* Ag(111) (clean surface), ordered monolayer of the carboxylic acid C13H26O2 (R-COOH → RCOO* + ½ H2, R = dodecyl), 3.97 molecules/nm², 2 per cell: optB88-vdW on rev-vdW-DF2 geometries (remark: not checked against measurements) per-molecule reaction energy ΔE<sub>r</sub> (from the uncoated surface and gaseous reactant, ΔE<sub>r</sub> < 0 favorable) -1.70 eV
* amorphous In-Ga-Zn oxide (In:Ga:Zn = 1:2:1), In atom (bonded to 4 O and 1 H; to 6 O without the defect; 1.81 Å from the defect) at an O vacancy holding one H (charge -1; as H on metal; the missing O was bonded to 1 In, 1 Ga and 1 Zn; nearest metals In at 2.0 Å, Zn at 2.1 Å, Ga at 2.6 Å, Ga at 3.2 Å and Zn at 3.5 Å): HSE06 on r2SCAN geometries (remark: such values missed their lab check, which had only other elements; a learned potential made the glass; metals trap two of the electrons, and in HSE06 such forms are almost never as stable as charge +1; includes a lasting rearrangement of the glass) QCC C_Q for In-115 223 MHz
* wurtzite GaN (space group #186), vacancy–germanium complex (Vac<sub>Ga</sub>–Ge<sub>Ga</sub>), charge +1, spin 3/2, about C1 symmetry, nucleus: N with 3 Ga at 1.93 to 1.94 Å, with the most spin: r2SCAN on HSE06 geometries (remark: the ground state is unsure; in a test radical the isotropic part was over 25% off the all-electron value) ¹⁴N isotropic hyperfine coupling constant 19.9 MHz, axial part b of the ¹⁴N hyperfine interaction (A∥ = a<sub>iso</sub> + 2b) 12.6 MHz
* low quartz (SiO<sub>2</sub>), phosphorus on the silicon site, charge 0, spin 1/2, about C2 symmetry, nucleus: Si with 4 O at 1.61 to 1.62 Å, 3.02 Å from the atom with the most spin, mean of 2 alike: HSE06 (remark: this charge is never the stable one; the isotropic part lacks core polarization) A<sub>iso</sub>(²⁹Si) 3.10 MHz, A<sub>dip</sub>(²⁹Si) (A∥ = A<sub>iso</sub> + 2A_dip) -1.09 MHz